DFT-PBE predicts that ordered Sn₀.₂₅Ge₀.₁₂₅Si₀.₆₂₅ (space group Cmm2) has an atomic volume of 24.3 Å3/atom.
DFT (LDA) predicts that HfTiN2 (space group P-6m2) (-1% biaxial strain in the (11-20) plane) (remark: doubtful) has an average band velocity magnitude at EF of 4.301 10⁵ m/s.
DFT-r2SCAN gives Ba₃ZrTi₂O₉ (space group Pmm2) (+3.38% shear strain between [100] and [010]) (remark: doubtful: the cell may not be fully relaxed) a harmonic average of the effective mass of holes over crystal directions of 1.344 m0, a strain energy of 5.416 meV atom⁻¹ and a shear stress τ of 3.765 GPa.
DFT-PBE predicts that AgAuO₂ (space group P3̄m1) has a mean density of states in a window of roughly ±0.2 eV centred on EF of 0.600 states/eV per atom and an average band velocity magnitude at EF of 2.628 10⁵ m/s.